Calculated properties

Within B3LYP-D4/C-PCM with 12 explicit outer waters, [CoBr2(H2O)4]⁰(aq) (octahedral structure, 2S + 1 = 4) is found to have a Co–Br bond length (avg.) of 2.720 Å, an average Co–OH₂ bond length of 2.123 Å, a number of hydrogen bonds donated to outer-sphere water molecules of 8 and a number of H-bonds accepted by the solute from the outer waters of 8.